r²SCAN+D3(BJ) run on ScSeF (C2/m), on the lattice of InSeF finished: incompressibility = 20 GPa
HSE06 run on AlO (Imm2) finished: incompressibility = 114 GPa
PBEsol run on GaB₃N₃As (P3m1, #156) finished: incompressibility = 216 GPa
PBEsol run on AuFe₂Zr₃ (P4/mmm, #123) finished: incompressibility = 159 GPa
MACE-MPA-0 (machine-learned potential) run on AgCu2I4 (P-42m) finished: incompressibility = 18 GPa
LDA run on Sn₂InAuCu (P3m1, #156) finished: incompressibility = 72 GPa
PBEsol run on Co₂PtAl₅ (I4/mmm, #139) finished: incompressibility = 158 GPa
MACE-MPA-0 (machine-learned potential) run on CdSiO₃ (R3̄c, #167) finished: incompressibility = 220 GPa
LDA run on CdIr₂Sc (Fm3̄m, #225) finished: incompressibility = 210 GPa
SOGGA run on InAl₅As₄Bi₂ (P3m1, #156) finished: incompressibility = 57 GPa
BEEF-vdW run on U (Cmcm) finished: incompressibility = 131 GPa [measured: bulk modulus 110.9 GPa (α, polycrystal)]
PBEsol run on Ni₅IrTaTi (Pmm2, #25) finished: incompressibility = 243 GPa
SevenNet-l3i5 (machine-learned potential) run on NaLi2MoF6 (R-3) finished: incompressibility = 47 GPa
PET-OMAD-S (machine-learned potential) run on Sc4ZrLi5 (P4/mmm) finished: incompressibility = 39 GPa
MACE-MPA-0 (machine-learned potential) run on Ta5TiGa2C2 (Amm2) finished: incompressibility = 206 GPa
PET-MAD-S 1.6 (machine-learned potential) run on AgCu2GaS4 (Pmn21) finished: incompressibility = 73 GPa